Computed values

As_Zr at the (0001) I2 stacking fault in zirconium (Zr) (P6_3/mmc, #194) was studied in DFT (r2SCAN), where its distance between arsenic and its closest atom, for As on the site nearest the fault plane equals 3.08 Å, its nearest-neighbor distance of As far from the fault equals 3.097 Å and its relaxation volume far from the fault equals -12.9 Å^3. A B atom (bonded to 3 H, and to 2 Ni and Al of the surface) of intact adsorbed BH3 on bare NiAl(110) (coverage 1.08 per nm²) was studied in RPBE ΔSCF on r2SCAN+rVV10 geometries (remark: its lab check passed, but had no case like this), where its B 1s BE (vs. EF, one-point calibration to experiment) equals 188.44 eV. the electron-induced loss of a singly charged chlorine cation from gas-phase SiCl2(NiPr2) leaving neutral SiCl(NiPr2) and 2 free electrons was studied in PBE0-D3(BJ)//ωB97X-D3(BJ) (remark: not checked against measurements), where its thermodynamic threshold (T = 0 K) equals 15.84 eV. an individual Co adatom on the (2×1) reconstruction of Si(100) with all dimer atoms singly H-terminated (with any surface reaction taken into account) was studied in HSE06+D3(BJ)//r2SCAN+rVV10 (remark: the same calculation in r2SCAN+rVV10 missed its lab check; it reacts with the surface, and a lower structure may well be missing), where its energy gain on adsorption of an isolated atom, E(slab) + E(free atom) − E(adatom/slab) equals 2.08 eV. the gas-phase dissociation GeF4(NMe3) → GeF3(NMe3) + F was studied in ωB97M-V//ωB97X-D3(BJ) (remark: not checked against measurements), where its BDE at 0 K equals 5.25 eV. Within r2SCAN+rVV10, bis(ethylcyclopentadienyl)ruthenium adsorbed on a full inhibitor layer of methanethiol (bound by MeSH → CH3S* + ½ H2; 6.3 per nm²) on bare Ru(0001) (1.57 nm² cell) is found to have a shortest distance from the molecule's H to an inhibitor's S of 2.71 Å, a precursor Ru height relative to the top of the undisturbed layer (highest heavy atom) of 3.2 Å and a q_Bader of the adsorbed molecule of 0.01 e. the aqueous equilibrium [Y(H2O)8]³⁺ + H2PO4⁻ ⇌ [Y(H2PO4)(H2O)7]²⁺ + H2O (ligand, in any protonation state: phosphate) was studied in ωB97M-V/SMD//B3LYP-D4 with no outer waters (remark: this method missed its lab check; the method's mean absolute error on like measurements is 8.1 log units), where its log10 of the stability constant at 25 °C equals 5.8 and its standard Gibbs free energy of reaction at 25 °C equals -33.1 kJ mol⁻¹. Within DD-PBE0 on HSE06 geometries, a missing O atom paired with a C substitutional on O in α-alumina (R-3c, #167) (charge -1, spin 1/2, about C1 symmetry, nucleus: Al with 4 O at 1.82 to 2.04 Å and 1 C at 1.88 Å, 3.63 Å from the atom with the most spin) (remark: the isotropic part lacks core polarization) is found to have a ²⁷Al Fermi contact coupling A_iso of -27.9 MHz and a ²⁷Al anisotropic hyperfine constant b (A∥ = a + 2b) of 4.15 MHz. An O atom (bonded to 2 In and 1 Ga; to 3 In and 1 Ga without the defect; 1.97 Å from the defect) at interstitial H (charge -1; as a hydroxyl; nearest metals Zn at 2.4 Å, Ga at 2.4 Å, Zn at 2.5 Å, In at 2.7 Å and In at 2.8 Å) in amorphous InGaZnO4 was studied in DFT (r2SCAN) (remark: such values missed their lab check; a learned potential made the glass; metals trap two of the electrons, and in HSE06 such forms are almost never as stable as charge +1; the sign means little, as η is near 1), where its oxygen-17 quadrupolar coupling C_Q equals -3.56 MHz and its quadrupolar asymmetry parameter ηQ equals 0.95. Within DFT (r2SCAN), an O atom (bonded to 2 In and 1 Zn; 3.76 Å from the defect) at an O vacancy holding two H (charge +2; as one H on metal and a hydroxyl; the missing O was bonded to 4 In; nearest metals In at 1.9 Å, In at 2.2 Å, In at 2.3 Å, In at 2.3 Å and Zn at 3.5 Å) in amorphous In-Zn oxide (In:Zn = 1:1) (remark: such values missed their lab check; a learned potential made the glass) is found to have an oxygen-17 quadrupolar coupling C_Q of -3.10 MHz and a quadrupolar asymmetry parameter ηQ of 0.78. Within r2SCAN+rVV10 with PBEsol's Born charges and ε∞, SrHfO3 perovskite ((110)-oriented film under -2% biaxial strain, Pnma phase, pseudocubic axes with a ≤ b, single domain, constant strain, T = 0 K) (remark: not checked against measurements) is found to have a large-signal εr (E ⊥ film plane, ±1 MV/cm) of 27.9, an out-of-plane polarization change ΔP⊥ under an applied field of 1 MV/cm of 2.38 μC/cm2 and a stored energy density U (E = 1 MV/cm, out of plane) of 1.20 J/cm³. The initial uptake of bis(ethylcyclopentadienyl)ruthenium after the inhibitor aniline (100 Pa; a full layer wherever it stays) on bare Ru(0001) vs. hydroxylated m-ZrO2(-111), σ(μ-OH) = 4.5 nm⁻² (at 10 Pa precursor) was studied in transition-state theory on optB88-vdW//r2SCAN+rVV10 (no better than guessing on published processes) (remark: r2SCAN+rVV10 missed its lab check on sticking probabilities; first steps on ideal surfaces, not a film's selectivity; this approach missed its lab check on selectivity; uptake on Ru(0001) may be too high), where its log10[uptake rate on Ru(0001) / uptake rate on ZrO2] at 150 °C equals 13.5. Within ωB97M-V//ωB97X-D3(BJ), the gas-phase ion-pair formation e⁻ + n-C4H10 → C2H5⁺ + C2H5⁻ + e⁻ (parent molecule: butane) (remark: not checked against measurements) is found to have a thermodynamic threshold (T = 0 K) of 11.93 eV. a free-standing (101) film of 8 cation layers cut from polar orthorhombic (Pca21) HfO2 (polar axis c, with 1 × (F⁻ added on the positive face and O replaced by F on the negative face) per 36 Å² cell) was studied in LDA on r2SCAN+rVV10 geometries (remark: not checked against measurements), where its surface energy σ (mean of both faces, relative to the crystal and free HF and H2O at 0 K) equals 1.27 J/m^2, its energy with respect to the bulk monoclinic (P21/c) phase and isolated HF and H2O molecules at 0 K equals 409.8 meV per cation, its ΔE_bulk of the parent phase relative to the m-phase (P21/c) equals 48.6 meV per cation, its energy of reaction of HF with the clean slab to give surface charges and H2O, per charge pair (negative if downhill) equals -4.243 eV and its vacuum-level shift on going from the negatively to the positively polarised face equals -0.58 eV. Within DFT (r2SCAN), an O atom (bonded to 1 In and 2 Zn; 3.49 Å from the defect) at an O vacancy holding one H (charge +1; as H on metal; the missing O was bonded to 3 In and 1 Ga; nearest metals In at 2.0 Å, In at 2.2 Å, In at 2.3 Å, Ga at 2.8 Å and Zn at 3.2 Å) in a-InGaZnO (In:Ga:Zn = 3:1:2) (remark: not checked against measurements; a learned potential made the glass; without the cell's charged background, about 0.2 eV higher per unit of positive charge; with the core hole its sign may differ) is found to have an initial-state ΔBE(O 1s) vs. the O mean in the defect-free film of -0.37 eV and a ΔEB(O 1s, initial state) with respect to the same site in the defect-free cell of -0.05 eV. oxygen vacancy in amorphous mixed Ga–Zn oxide, metal ratio Ga:Zn = 1:5 (Δμ = 0 relative to ½O2, EF = CBM, sample 5 with 150 atoms) was studied in HISS (remark: a learned potential made the glass; not checked against measurements), where its E_f + Em (lowest formation energy, long-range migration barrier), q = +2 equals 5.68 eV. tetragonal (P42/nmc) ZrO2 with Ga on 12.5% of the cation sites and compensating vacancies on 3.12% of the O sites (clamped to the polar phase's (001) plane at 0% biaxial strain, in its own lowest orientation, one quasi-random Zr28Ga4O62 cell) was studied in DFT (r2SCAN) (remark: not checked against measurements; the tetragonal cell is distorted, and is tetragonal only on average), where its shortest pseudocubic lattice parameter equals 5.054 Å, its length of the middle pseudocubic axis equals 5.093 Å and its max(apc, bpc, cpc) equals 5.283 Å. Within B2GP-PLYP-D3(BJ)//ωB97X-D3(BJ), the ionizing electron–Ga(NH2)3 collision in the gas phase that yields the Ga(NH2)2 cation, a neutral NH2 fragment and 2 free electrons (remark: not checked against measurements) is found to have a thermodynamic threshold (T = 0 K) of 10.40 eV. Within r2SCAN ΔSCF on r2SCAN+rVV10 geometries, a C atom (in C8H10O2Ru; bonded to 3 H and C; one of 2 alike) of the adsorbed product of the step Ru(dmbd)(CO)3 → Ru(dmbd)(CO)2* + CO* (dmbd = 2,3-dimethylbutadiene) on uncovered (111) face of platinum (surface coverage 0.94 nm⁻²) (remark: not checked against measurements; the program warned about the relaxation's electronic state; the product may have lower forms) is found to have a core-level C 1s binding-energy shift (relative to C bonded to 3 H and C in gaseous Ru(dmbd)(CO)3, after adding the adsorbate-free surface's work function) of -1.02 eV, an initial-state part of the C 1s shift (relative to C bonded to 3 H and C in gaseous Ru(dmbd)(CO)3, after adding the adsorbate-free surface's work function) of 0.92 eV and a final-state (screening) part of the C 1s shift (relative to C bonded to 3 H and C in gaseous Ru(dmbd)(CO)3, after adding the adsorbate-free surface's work function) of -1.94 eV. fluorine interstitial defect in amorphous In-Ga-Zn oxide of metal composition In:Ga:Zn = 5:1:6 (EF = E_CBM, μ = ½E(F2)) was studied in DFT (r2SCAN) (remark: a learned potential made the glass; not checked against measurements), where its SD of E_form over sites (charge state -1) equals 0.26 eV. Within DFT (r2SCAN), an O atom (bonded to 2 In, 1 Ga and 1 Zn; 3.84 Å from the defect) at interstitial H (charge -1; as H on metal; nearest metals In at 1.8 Å, Ga at 2.6 Å, Zn at 2.7 Å, Zn at 2.7 Å and In at 2.7 Å) in a-InGaZnO (In:Ga:Zn = 2:1:1) (remark: such values missed their lab check; a learned potential made the glass; usually not the lowest form at this charge; includes a lasting rearrangement of the glass) is found to have an oxygen-17 quadrupolar coupling C_Q of -2.09 MHz and a quadrupolar asymmetry parameter ηQ of 0.49. the gas-phase unimolecular decomposition of the (SiF3)2O cation to the SiF3O cation and neutral SiF3 (parent molecule: hexafluorodisiloxane) was studied in ωB97M-V//ωB97X-D3(BJ) (remark: not checked against measurements), where its ΔE_diss(0 K) equals 5.92 eV. Within DFT (r2SCAN), a regular Zn-O bond near the interface of amorphous SiO2 on amorphous InGaZnO4 (0.6 Å into the amorphous SiO2 from interface 1, total charge 0, reaction: Zn-O + H2O → Zn-OH + H-O) (remark: one path at one site in one model; the bonds that change differ from those named; not checked against measurements) is found to have an energy of the initial state with respect to the neutral site plus free H2O of -0.33 eV, an apparent activation energy relative to the separated neutral site and gas-phase H2O of 1.66 eV and an EFS − E(site⁰) − E(H2O, gas) of 1.40 eV. Within rev-vdW-DF2//r2SCAN+rVV10, the reaction Ru(EtCp)* + H2 → RuH(EtCp)* + H* (with that H on an atom that held the fragment) on a-Ta2O5 (4.7 OH/nm²) after the reaction O-H* + Ru(EtCp)2 → O-Ru(EtCp)* + EtCpH (lateral cell area: 1.27 nm²) (remark: not checked against measurements; one patch of a glass that a learned potential made; the adsorbed molecule has a nearly broken bond; the slab has a lower form) is found to have an energy barrier with respect to the adsorbed state of 1.19 eV.